crystal  space group  theory  mean Bader atomic volume of cesium [Å3]  mean Bader atomic volume of gold [Å3]
CsAu (caesium auride)  Cmcm, orthorhombic  r²SCAN  40.0  39.7